| Formula | Space group | System | Method | Result | expt. |
|---|---|---|---|---|---|
| Ca5CdO6 | Cm | -0.75% uniaxial strain along [100] | PBEsol | energy difference ΔE with respect to the unstrained lattice 0.321 meV per atom; σ (uniaxial, tension positive) -0.878 GPa | - |
| PtVSi | F-43m, cubic | - | PBE | net magnetic moment μ 0.33 μB/atom | - |
| HfSiC2 | P3m1, trigonal | - | GW (G₀W₀@PBE) | computed minimum direct band gap 1.774 eV | - |
| zinc-blende InP | F-43m | - | GW (G₀W₀@PBE) | computed bandgap 0.94 eV | band gap 1.34 eV (zinc blende, 300 K) |
| Ge5Si3 | P3m1, trigonal | uniaxially strained by +0.5% along [11-20] | mBJ | computed bandgap 0.83 eV | - |
| Ag2PdO2 | Immm | at 8 GPa | r2SCAN | lowest optical phonon frequency at Γ (imaginary shown as negative) 37.76 cm-1 | - |
| Co2FeTe4 | C2/m, monoclinic | at 10 gigapascals | r2SCAN+rVV10 | net magnetic moment μ 0.19 μB/atom | - |
| gallium arsenide | P63/mmc, hexagonal | - | PET-OMat-S (machine-learned potential) | bulk modulus B 74 GPa | GaAs (F-43m): bulk modulus 75.5 GPa |